binary-encounter-Bethe (BEB) theory on G0W0 levels//ωB97X-D3(BJ) run on gaseous GeO, name: germanium monoxide (remark: not checked against measurements) finished: electron energy at the peak of the ionization cross section = 72 eV
binary-encounter-Bethe (BEB) theory on G0W0 levels//ωB97X-D3(BJ) run on gaseous Mg(tBu)Cl, name: (tert-butyl)chloromagnesium (remark: not checked against measurements) finished: electron energy at the peak of the ionization cross section = 66 eV
binary-encounter-Bethe (BEB) theory on G0W0 levels//ωB97X-D3(BJ) run on gaseous AlCl(OMe), name: chloro(methoxo)aluminium (remark: not checked against measurements) finished: electron energy at the peak of the ionization cross section = 70 eV
binary-encounter-Bethe (BEB) theory on G0W0 levels//ωB97X-D3(BJ) run on gaseous GaHMe, name: hydrido(methyl)gallium (remark: not checked against measurements) finished: electron energy at the peak of the ionization cross section = 68 eV
binary-encounter-Bethe (BEB) theory on G0W0 levels//ωB97X-D3(BJ) run on gaseous Si(NMe2), name: (dimethylamido)silicon (remark: not checked against measurements) finished: electron energy at the peak of the ionization cross section = 64 eV
binary-encounter-Bethe (BEB) theory on G0W0 levels//ωB97X-D3(BJ) run on gaseous GeMe(OH), name: hydroxo(methyl)germanium (remark: not checked against measurements) finished: electron energy at the peak of the ionization cross section = 70 eV
binary-encounter-Bethe (BEB) theory on G0W0 levels//ωB97X-D3(BJ) run on gaseous SeO2F2, name: difluorodioxoselenium (remark: not checked against measurements) finished: electron energy at the peak of the ionization cross section = 106 eV
binary-encounter-Bethe (BEB) theory on G0W0 levels//ωB97X-D3(BJ) run on gaseous Ga(OAc)3, name: tris(acetato)gallium (remark: not checked against measurements) finished: electron energy at the peak of the ionization cross section = 90 eV
binary-encounter-Bethe (BEB) theory on G0W0 levels//ωB97X-D3(BJ) run on gaseous SiMeF, name: fluoro(methyl)silicon (remark: not checked against measurements) finished: electron energy at the peak of the ionization cross section = 76 eV
binary-encounter-Bethe (BEB) theory on G0W0 levels//ωB97X-D3(BJ) run on gaseous BF2Cl, name: chlorodifluoroborane (remark: not checked against measurements) finished: electron energy at the peak of the ionization cross section = 94 eV
binary-encounter-Bethe (BEB) theory on G0W0 levels//ωB97X-D3(BJ) run on gaseous SnMe3(NMe2), name: (dimethylamido)trimethyltin (remark: not checked against measurements) finished: electron energy at the peak of the ionization cross section = 69 eV
binary-encounter-Bethe (BEB) theory on G0W0 levels//ωB97X-D3(BJ) run on gaseous EtC≡CEt, name: 3-hexyne (remark: not checked against measurements) finished: electron energy at the peak of the ionization cross section = 72 eV
binary-encounter-Bethe (BEB) theory on G0W0 levels//ωB97X-D3(BJ) run on gaseous C3F8, name: octafluoropropane (remark: not checked against measurements) finished: electron energy at the peak of the ionization cross section = 122 eV
binary-encounter-Bethe (BEB) theory on Hartree-Fock orbitals with an ωB97M-V threshold run on gaseous AsH(OiPr)2, name: diisopropoxyarsine (remark: not checked against measurements) finished: electron energy at the peak of the ionization cross section = 79 eV
binary-encounter-Bethe (BEB) theory on G0W0 levels//ωB97X-D3(BJ) run on gaseous GeH(vinyl), name: hydrido(vinyl)germanium (remark: not checked against measurements) finished: electron energy at the peak of the ionization cross section = 61 eV
binary-encounter-Bethe (BEB) theory on G0W0 levels//ωB97X-D3(BJ) run on gaseous Se(NH2)(NHtBu), name: amido(tert-butylamido)selenium (remark: not checked against measurements) finished: electron energy at the peak of the ionization cross section = 70 eV